HSE06 run on Sn₂Cu₂Y in P4/nmm, +2% biaxial strain in the (001) plane, other dimensions held (remark: doubtful) finished: density of states within about 0.2 eV of the Fermi level = 0.267 states/eV per atom
OFR2 run on Pt₅Ir in C2/m finished: density of states within about 0.2 eV of the Fermi level = 1.585 states/eV per atom
r2SCAN run on HgPbSe₂ in C2/m finished: density of states within about 0.2 eV of the Fermi level = 0.122 states/eV per atom
LDA run on TaHfGe in P4/nmm, at 7.5 GPa finished: density of states within about 0.2 eV of the Fermi level = 0.351 states/eV per atom
r2SCAN run on Li2AuBi in Cmcm finished: density of states within about 0.2 eV of the Fermi level = 0.072 states/eV per atom
r2SCAN run on body-centered cubic Pd finished: density of states within about 0.2 eV of the Fermi level = 1.187 states/eV per atom, mean Fermi velocity = 5.076 10⁵ m/s
AM05 run on Pb3ZnSnS5 in R3m finished: density of states within about 0.2 eV of the Fermi level = 0.016 states/eV per atom
optB88-vdW run on GaAl₄Zn₃ in R-3m, +2.4% shear strain between [1-100] and [11-20] finished: density of states within about 0.2 eV of the Fermi level = 0.338 states/eV per atom, energy relative to the unstrained cell = 0.833 meV/atom, shear stress = 0.551 GPa
r2SCAN run on Cr3Fe5 in Cmmm, +1% biaxial strain in the (001) plane (remark: doubtful) finished: density of states within about 0.2 eV of the Fermi level = 1.011 states/eV per atom, spin polarisation near the Fermi level = -31.02 %, largest spin moment on one atom = 2.401 μB
r²SCAN-L run on CoPdO₂ delafossite, +4.5% shear strain between [1-100] and [0001] finished: density of states within about 0.2 eV of the Fermi level = 0.152 states/eV per atom, mean Fermi velocity = 5.513 10⁵ m/s
rev-vdW-DF2+SOC run on V in P6₃/mmc finished: density of states within about 0.2 eV of the Fermi level = 1.608 states/eV per atom
HSEsol run on Cu₂Ag₂EuSrGe₄ in C222 finished: density of states within about 0.2 eV of the Fermi level = 0.279 states/eV per atom, spin polarisation near the Fermi level = 5.99 %, largest spin moment on one atom = 6.924 μB
vdW-DF3-opt1 run on MoNi3 in P63/mmc finished: density of states within about 0.2 eV of the Fermi level = 1.030 states/eV per atom
PBEsol run on B2 RuV finished: density of states within about 0.2 eV of the Fermi level = 1.593 states/eV per atom, mean Fermi velocity = 3.049 10⁵ m/s, shear modulus (Hill average) = 88.45 GPa, Young's modulus (Hill average) = 239.8 GPa, elastic constant C11 = 361.6 GPa, elastic constant C12 = 234.9 GPa
r2SCAN run on BiAg₃Se₄ in I-42m finished: density of states within about 0.2 eV of the Fermi level = 0.513 states/eV per atom
HSE06 run on CoLaMg₂Ba in P4/mmm finished: density of states within about 0.2 eV of the Fermi level = 0.450 states/eV per atom